Calculated properties

monoclinic ZrO2 (P21/c), Si on Zr's site next to interstitial H, charge +1, C1 symmetry, local vibrational mode: the highest of 6, mainly a stretch of O-H | HSE06 at r²SCAN's lattice (remark: rough, as the stretch pulls hard on its neighbours) | harmonic wavenumber: 3362 cm-1
N at the (21-31) twin boundary in hcp Ru, one solute atom per 0.93 nm² | RPBE (remark: only its sign in r2SCAN was checked against measurements) | Rice-Wang change in the work of separation per solute atom (negative if embrittling) (solute at its most stable site on either fracture surface): -1.30 eV
atomic F adsorbed on N/Ti-terminated TiN(100) | detailed balance with unit sticking on rev-vdW-DF2 (remark: this method missed its lab check on binding energies) | log10 of the desorption rate constant in s⁻¹ (200 °C): -43.7 | log10 of the desorption rate constant in s⁻¹ (300 °C): -33.5 | log10 of the desorption rate constant in s⁻¹ (400 °C): -26.4
oxygen vacancy (V_O) in the vicinity of the Al<sub>2</sub>O<sub>3</sub>/Al<sub>0.25</sub>Ga<sub>0.75</sub>N(0001) interface, 3.0 Å into amorphous Al<sub>2</sub>O<sub>3</sub> from interface 1 (Ga face, (0001), of Al<sub>0.25</sub>Ga<sub>0.75</sub>N), site bonded to 4 Al | hybrid DFT (HSE06) (remark: one site in one model; a lower structure may be missing; this method missed its lab check) | effective correlation energy U (charge +1): 0.13 eV
PtBaSi<sub>3</sub> (I4mm, No. 107), relaxed using the r2SCAN functional | DFT (PBEsol) | ballistic conductance per area (across the (001) plane): 0.339 ×10¹⁵ S/m² | ballistic conductance per area (across the (100) plane): 0.486 ×10¹⁵ S/m² | ballistic conductance per area (across the (110) plane): 0.485 ×10¹⁵ S/m² | ballistic conductance per area (across the (101) plane): 0.474 ×10¹⁵ S/m² | ballistic conductance per area (across the (111) plane): 0.476 ×10¹⁵ S/m²
α-AlF<sub>3</sub>(01-12) with one extra AlF<sub>3</sub> formula unit, reaction Al(PMe3)2* + 3 F* → AlF3(PMe3)2(g) at the added Al atom (originally bonded to 5 F), in-plane supercell area: 1.92 nm2 | rev-vdW-DF2//r²SCAN+rVV10 (remark: not checked against measurements; a state may be metastable) | desorption energy of the etch product: 3.07 eV
Σ65 (810)[001] symmetric tilt grain boundary in diamond-cubic Si | DFT (PBEsol) (remark: not checked against measurements) | grain boundary energy: 0.613 J/m²
isolated system of one neutral titanium atom and one neutral nickel atom, zero of energy at infinitely separated atoms, lowest electronic state obtained | scalar-relativistic ωB97M-V (remark: not checked against measurements) | interaction energy (1.1 Å apart): 35.80 eV | interaction energy (1.2 Å apart): 20.41 eV | interaction energy (1.3 Å apart): 11.27 eV | interaction energy (1.4 Å apart): 5.965 eV | interaction energy (1.5 Å apart): 2.943 eV | interaction energy (1.6 Å apart): 1.227 eV
free-standing rock-salt (Fm-3m) AlN(100) slab with 9 cation layers, clean surface | r²SCAN+rVV10 (remark: not checked against measurements) | surface stress along the cell's 2.85 Å edge (positive if tensile): 6.25 N/m | surface stress perpendicular to the cell's 2.85 Å edge (positive if tensile): 6.24 N/m | magnitude of the shear surface stress along the cell's 2.85 Å edge: 0.00 N/m
isolated system of one neutral tantalum atom and one neutral thallium atom, lowest-lying state found, central collision (b = 0), energy in the centre-of-mass frame | scalar-relativistic Hartree-Fock (remark: not checked against measurements) | distance of closest approach (at 300 eV): 1.025 Å | distance of closest approach (at 1000 eV): 0.780 Å | distance of closest approach (at 3000 eV): 0.588 Å
freestanding (112)-oriented tetragonal Hf<sub>0.5</sub>Zr<sub>0.5</sub>O<sub>2</sub> (P42/nmc) thin film with a thickness of 8 cation layers, indexed using lattice parameters 3.6, 3.6 and 5.2 Å, alternating planes of hafnium and zirconium, uptake of 4 H<sub>2</sub>O per 37 Å² cell on each face | r²SCAN+rVV10 (remark: this method missed its lab check; it may have no barrier to the lower form; rough, as the bare film leaves this phase; only metastable) | energy change from the bare film (per H2O taken up, negative if favorable): -1.376 eV
methylated amorphous SiO2 (a model of SiOCH), with 2.8 Si-CH3 and 1.4 OH per nm², reaction [C5H8O2]H* + RuO4 → [C5H8O2]ORuO2(OH)* at a full inhibitor layer of pivalic acid (bound by tBuCOOH + OH* → C5H9O2* + H2O; 0.7 per nm²), 1.45 nm² cell | r²SCAN+rVV10 (remark: one patch of a glass that a learned potential made; the slab may have a lower form) | Bader charge of the reacting C atom at the transition state: -0.07 e | Bader charge of the reacting H atom at the transition state: 0.43 e
gaseous GeF(OH), name: fluoro(hydroxo)germanium | binary-encounter-Bethe (BEB) theory on Hartree-Fock orbitals with an ωB97M-V threshold (remark: not checked against measurements) | peak total electron-impact ionization cross section: 5.51 Å² | electron energy at the peak of the ionization cross section: 90 eV
amorphous In-Zn-O with In:Zn = 1:3, O atom (bonded to 1 In and 3 Zn at 1.95 to 2.28 Å), quenched structure 4, no defects | DFT (r2SCAN) (remark: such values missed their lab check; a learned potential made the glass) | quadrupole coupling C_Q of ¹⁷O: 3.26 MHz | field-gradient asymmetry η: 0.79
amorphous In-Ga-Zn-O (In:Ga:Zn = 2:3:1), O atom (bonded to 1 In and 2 Ga; 2.79 Å from the defect) at an O vacancy holding one H (charge -1; as H on metal; the missing O was bonded to 1 In and 2 Ga; nearest metals Ga at 1.6 Å, Ga at 2.2 Å, In at 2.5 Å, Ga at 2.7 Å and Ga at 3.5 Å) | DFT (r2SCAN) (remark: not checked against measurements; a learned potential made the glass; it may ionize in a larger cell; metals trap two of the electrons, and in HSE06 such forms are almost never as stable as charge +1; without the cell's charged background, about 0.2 eV higher per unit of positive charge; with the core hole its sign may differ) | initial-state O 1s binding-energy shift (relative to its element's mean in the defect-free film): 0.21 eV | initial-state O 1s binding-energy shift (relative to the same atom without the defect): 0.15 eV
SiO2 on Si(001) under 1.5% biaxial compression, Si dangling bond (backed by three Si, a centre of the Pb family) near the interface, 0.9 Å into the Si from interface 1, Fermi level at the VBM of Si, against H<sub>2</sub> molecules | DFT (r2SCAN) (remark: one site in one model; not checked against measurements) | formation energy from the H-passivated site (charge 0): 1.09 eV | formation energy from the H-passivated site (charge -1): 1.55 eV